First-principles data

Q: What does PBE give for Hf3BC2 in I4/mmm?
A: The bulk modulus is 213 GPa.

Q: What does PBE give for Li2PtPdZn4 in R-3m (remark: doubtful: it includes the strain energy of another functional's geometry)?
A: The energy of formation is -0.46 eV/atom.